First-principles data

r²SCAN+rVV10 gives a wurtzite Ga0.67Sc0.33N(0001) film sandwiched between Nb-terminated NbN(111) electrodes under short-circuit conditions (8 cation layers thick, ordered alloy with minority cations in zigzag chains, rock-salt NbN strained to match the film, abrupt interfaces, single domain) (remark: not checked against measurements; the electrode is strained by up to 6.2%) an out-of-plane electric field in the film (negative if it opposes the polarization) of -0.7 MV/cm. r²SCAN-D4//rev-vdW-DF2 predicts that gaseous Al2C12H38N4 in the saturated vapor over solid Al(tmeda)H3 (chain-like P21/c structure with a 4-formula-unit primitive cell) (remark: the same calculation in rev-vdW-DF2 missed its lab check on differences between like compounds; melting and decomposition are ignored; this method overstates metal-organics' vapor pressures, on average over tenfold) has a mole fraction (at the temperature where the vapor pressure is 1 Torr) of 4.5e-05. HSE06-D3(BJ)//r²SCAN+rVV10 predicts that the etch step *Sr + *OH + HCl(g) → *Sr-Cl + H2O(g) (HCl turning OH into H2O, with its Cl going to Sr; once the site has reacted with 1 HCl) on bare SrO-terminated tetragonal SrTiO3(001) (1.21 nm² surface cell) (remark: not checked against measurements) has an adsorption energy before reaction (negative if bound) of -0.72 eV, a reaction energy (from the separated reactants to the separated products) of -1.04 eV, a reaction energy (from the separated reactants to the adsorbed products, before desorption) of -2.08 eV and a desorption energy of the gaseous product of 1.04 eV. scalar-relativistic LDA predicts that an isolated neutral S–Ge atom pair (zero of energy at infinitely separated atoms, lowest electronic state obtained) (remark: not checked against measurements) has an interaction energy (1.1 Å apart) of 47.80 eV, an interaction energy (1.2 Å apart) of 28.84 eV, an interaction energy (1.3 Å apart) of 15.80 eV, an interaction energy (1.4 Å apart) of 6.993 eV, an interaction energy (1.5 Å apart) of 1.190 eV and an interaction energy (1.6 Å apart) of -2.513 eV. PBEsol predicts that non-polar orthorhombic (Pbcn) Hf0.5Zr0.5O2 with Te on 6.25% of the cation sites (stress-free, one quasi-random Hf15Zr15Te2O64 cell) (remark: not checked against measurements) has an energy relative to the polar Pca21 phase of 88.0 meV per formula unit. RPBE//r²SCAN+rVV10 predicts that the reaction La* + 3 F* + Si(CH3)3(OCH3)(g) → La vacancy + LaF2(OCH3)(g) + SiF(CH3)3(g) at a top La atom (originally bonded to 9 F) on LaF3(0001) (1.33 nm² cell) (remark: r2SCAN+rVV10 missed its lab check on which materials etch) has an overall reaction energy per atom removed of 3.08 eV. HSE06 on r²SCAN geometries predicts that an O atom (bonded to 3 Ga; 2.90 Å from the defect) at an O vacancy (charge 0; the missing O was bonded to 2 Ga and 2 Zn; nearest metals Ga at 1.4 Å, Ga at 1.6 Å, Zn at 2.1 Å, Zn at 2.6 Å and Ga at 3.4 Å) in amorphous Ga-Zn-O with Ga:Zn = 2:1 (remark: such values missed their lab check; a learned potential made the glass) has a quadrupole coupling C_Q of ¹⁷O of 5.58 MHz. HSE06 on r²SCAN geometries gives an In atom (neighbours O at 2.06, 2.15, 2.18 and 2.32 Å; H at 1.81 Å; nearest metal Zn at 3.10 Å; 1.81 Å from the defect) at an O vacancy holding one H (charge -1; as H on metal; the missing O was bonded to 3 In; nearest metals In at 1.9 Å, In at 2.2 Å, In at 2.4 Å, In at 2.5 Å and Ga at 3.6 Å) in amorphous In-Ga-Zn-O (In:Ga:Zn = 5:1:6) (remark: such values missed their lab check, which had only other elements; a learned potential made the glass; it may ionize in a larger cell; metals trap two of the electrons, and in HSE06 such forms are almost never as stable as charge +1; includes a lasting rearrangement of the glass) a quadrupole coupling C_Q of ¹¹⁵In of -199 MHz and a field-gradient asymmetry η of 0.86.